Simulation summary

(010)-oriented monoclinic ZrO2 between two (001)-oriented TiN electrodes with O added at an areal density of 5.5 nm⁻², O atom (bonded to 4 Zr at 2.16 to 2.46 Å; 2.8 Å from the defect's centre; 4.4 Å into the monoclinic ZrO2(010) from the electrode's outer plane) at Cl on O's site (2.1 Å into the monoclinic ZrO2(010) from the electrode's outer plane) in a stack; LAK ΔSCF on r2SCAN geometries (remark: atoms' shifts narrowly missed their lab check; one small model of the interface; the shift's zero is unsure by a few tenths of an eV); BE(O 1s) − mean BE(O 1s in defect-free monoclinic ZrO2(010), 3–5.5 Å from the metal) 0.02 eV
gas-phase dissociation TaCl4(NEt2) → TaCl4 + NEt2; PBE0-D3(BJ)//ωB97X-D3(BJ) (remark: not checked against measurements); ΔE_diss(0 K) 3.22 eV
tetragonal (P42/nmc) Hf0.25Zr0.75O2 with Sc on 6.25% of the cation sites and compensating vacancies on 1.56% of the O sites, stress-free, one quasi-random Zr23Hf7Sc2O63 cell; r2SCAN+rVV10; ECN of O 3.4; mean O bond length 2.154 Å
freestanding (-101)-oriented monoclinic Hf0.5Zr0.5O2 (P21/c) thin film with a thickness of 8 cation layers, interleaved Hf and Zr planes, top and bottom surfaces each with 3 H2O adsorbed per 35 Å² cell; one-shot HSE06 on r2SCAN+rVV10 orbitals and geometries (remark: the same calculation in r2SCAN+rVV10 missed its lab check); specific surface energy (mean of both faces, relative to the crystal and free H2O at 0 K) -0.20 J/m2; ΔE per adsorbed H2O with respect to the clean film (negative when adsorption is favored) -1.179 eV
breakdown of CHNH2 already adsorbed on iridium (111) into NH2* and CH*; rev-vdW-DF2; stretched C-N bond length in the TS geometry (bond breaking) 2.24 Å; magnitude of the TS imaginary frequency with the slab atoms held fixed 412 1/cm; net Bader charge of the adsorbate at the transition state -0.37 e; ZPE difference between transition state and initial state -0.14 eV
the gas-phase dissociative ionization e⁻ + 2-C4F8 → CF3CFCCF3 + F⁺ + 2 e⁻, parent molecule: (E)-octafluoro-2-butene; r2SCAN-D4//ωB97X-D3(BJ); reaction threshold energy from thermochemistry at 0 K 22.45 eV
amorphous W54Si36N10 (a-W54Si36N10), quenched from the melt; r2SCAN on PBEsol geometries (remark: a learned potential made the glass); density of states at the Fermi level 0.44 states/(eV atom)
ZnEt2 adsorbed on hydroxylated monoclinic ZrO2(-111), with 4.5 bridging OH per nm², coverage 0.75 × 10¹⁴ cm⁻², molecular state; r2SCAN+rVV10 (remark: not checked against measurements; a bond of the surface opens); energy of adsorption, negative when adsorption is favorable -1.54 eV
wurtzite beryllia, B on the Be site (B_{Be}), charge-state-specific ground-state geometry; DFT (r2SCAN) (remark: not checked against measurements); relaxation volume ΔV_rel of the +1 charge state, Fermi energy at the valence band edge -2.3 Å³; relaxation volume of the defect with charge +1, electron chemical potential at the CBM 5.6 Å³; strain derivative of the defect formation energy, dE_f/dε, for biaxial tension in the (001) plane, q = +1, EF at the VBM 111 meV/%; rate of change of formation energy with axial tensile strain, stress applied along [100] only, charge +1, electron chemical potential at the valence band maximum 42 meV/%
amorphous sp²-bonded BN, one Ar atom, at one cell's bottleneck, in a ring of 6 B and 6 N atoms, centred 1.79 Å from the nearest atom of the undisturbed glass, closest contact Ar to B 2.42 Å; r2SCAN+rVV10 (remark: the glass is a bond-switching model); jump length across the barrier 4.4 Å; max net atomic shift over the hop (glass atoms only) 0.5 Å; diffusion barrier of that individual hop from its less stable site, with coarser settings 1.06 eV; barrier height of that single hop above the lower of its two minima, at coarser numerical settings 4.55 eV
atomic O adsorbed on bare C54-TiSi2(001), 0.64/nm² coverage; optB88-vdW (remark: not checked against measurements; the thin slab distorts; the surface is metastable, as it has a lower form); energy of adsorption, negative when adsorption is favorable -7.21 eV; energy of adsorption from half an isolated O2 molecule -4.23 eV
substitutional Mo on the S site in freestanding 2H-MoS2 monolayer; r2SCAN+rVV10 (remark: such values missed their lab check); (+1/0) CTL above the VBM 0.40 eV; (+1/0) CTL below the CBM 1.36 eV; CTL (+1/0) w.r.t. vacuum -5.76 eV; (0/-1) CTL above the VBM 1.41 eV; (0/-1) CTL below the CBM 0.36 eV; CTL (0/-1) w.r.t. vacuum -4.75 eV
H-covered AlN(10-10) at a coverage of 6.5 H atoms/nm², starting from the clean surface, 0.93 nm^2 surface supercell; r2SCAN+rVV10; number of cleaved back bonds in the supercell 0.0
amorphous HfO2 (6.7 F nm⁻²), reaction Hf(HCOO)2* + F* + HCOOH(g) → Hf(HCOO)3* + HF(g) at a top Hf atom (originally bonded to 5 F and 1 O), 1.19 nm^2 surface supercell; HSE06-D3(BJ)//r2SCAN+rVV10 (remark: not checked against measurements; a state may be metastable; one patch of a glass that a learned potential made; the surface is metastable, as it has a lower form); ΔE of ligand uptake 0.06 eV
the gas-phase reaction Ir(EtCp)(cod) → Ir(EtCp) + cod, cod: 1,5-cyclooctadiene; PBE0-D3(BJ) (remark: not checked against measurements); bond dissociation energy at 298 K (as an enthalpy) 501.2 kJ mol⁻¹; reaction entropy ΔSr (298 K, 1 bar) 242 J/(mol K)
adsorbate-free Co (0001) facet, surface Co atom (bonded to 9 Co, and to O of the adsorbate; 0.2 Å above the adsorbate-free surface's top heavy atom) beside intact adsorbed MeOH, adsorption density 1.19 nm⁻²; RPBE ΔSCF on r2SCAN+rVV10 geometries (remark: about the mean of a spin-split line); Co 2p3/2 core-level shift with respect to the substrate line -0.14 eV
unimolecular decomposition of gaseous W(PF3)⁺ to PF3⁺ and atomic tungsten; ωB97M-V//ωB97X-D3(BJ) (remark: not checked against measurements; includes a large, rough spin-orbit shift; a ground state's spin is unsure); dissociation energy D_0 5.49 eV
surface reaction Mo(OH)F4(ads) + H(ads) → MoF4(ads) + H2O(ads) on Mo(110); RPBE//rev-vdW-DF2 (remark: this method puts whole depositions too far uphill); reaction energy for separately adsorbed reactants and products 0.69 eV
β-Si3N4(0001) with 6.0 Si-H and 6.0 NH per nm², reaction Si-H* + RuO4 → Si-(RuO4·H)*, 1.50 nm² cell, gas at 10 Pa; transition-state theory on optB88-vdW//r2SCAN+rVV10 (remark: r2SCAN+rVV10 missed its lab check on sticking probabilities; an electron probably moves on adsorption); log₁₀ of the net reaction rate per surface site (s⁻¹) at 150 °C, side reactions ignored 3.6; log₁₀ of the net reaction rate per surface site (s⁻¹) at 250 °C, side reactions ignored 3.1; log₁₀ of the net reaction rate per surface site (s⁻¹) at 350 °C, side reactions ignored 2.8; log₁₀ of the net reaction rate per surface site (s⁻¹) at 450 °C, side reactions ignored 2.6
gas-phase reaction MoCl5 + cyclo[OSiH2OSiH2] → Mo(OSiH2OSiH2Cl)Cl4, second reactant: a molecular model of a siloxane ring of two Si; surface modeled: silica; transition-state theory with Eckart tunneling on r2SCAN-D4//ωB97X-D3(BJ) (remark: not checked against measurements; overstated, as the saddle lies below the reactants); log₁₀ of the rate coefficient in cm³ molecule⁻¹ s⁻¹ at 100 °C in the high-pressure limit -10.3; log₁₀ of the rate coefficient in cm³ molecule⁻¹ s⁻¹ at 200 °C in the high-pressure limit -11.2; log₁₀ of the rate coefficient in cm³ molecule⁻¹ s⁻¹ at 300 °C in the high-pressure limit -11.9; log₁₀ of the rate coefficient in cm³ molecule⁻¹ s⁻¹ at 400 °C in the high-pressure limit -12.3
two-atom system of uncharged Cr and Xe in free space, lowest electronic state found, classical scattering, repulsive part of the potential, vs. center-of-mass energy; scalar-relativistic LDA (remark: not checked against measurements); elastic momentum-transfer cross section Qm at 100 eV 4.68 Å²; elastic momentum-transfer cross section Qm at 300 eV 2.87 Å²; elastic momentum-transfer cross section Qm at 1000 eV 1.49 Å²; elastic momentum-transfer cross section Qm at 3000 eV 0.779 Å²
Al at the coincidence-lattice interface between Ir(111) and Si-terminated 3C-SiC(111), areal solute density 1/0.77 nm⁻², commensurate 4:3 surface cells, θ = 30°, ε(SiC) = 1.9%, 1.9%; RPBE (remark: the same calculation in r2SCAN missed its lab check; an idealized interface, with no sites tried inside the SiC; the conductor would break within itself first; includes a transfer of charge that parted faces wouldn't have); solute-induced change in the work of separation per solute atom in the Rice-Wang model, solute on the SiC side after fracture (negative = embrittling) 0.40 eV
two-atom system of uncharged Na and Cl in free space, lowest-energy electronic solution found; scalar-relativistic r2SCAN; energy of the highest occupied orbital at an internuclear distance of 1.5 Å -4.94 eV; energy of the highest occupied orbital at an internuclear distance of 1.6 Å -5.34 eV; energy of the highest occupied orbital at an internuclear distance of 1.8 Å -5.87 eV; energy of the highest occupied orbital at an internuclear distance of 2 Å -5.94 eV
O_N in the TiN(001)/a-Ta2O5/TiN(001) stack with 5.2 excess O per nm², in the electrode, 4.3 Å from interface 1, coordinated by 6 Ti, 8.6×10¹³ cm⁻²; DFT (PBEsol) (remark: one site in one model; not checked against measurements); defect formation energy at the electrode Fermi level, referenced to O2 and N2 molecules -1.48 eV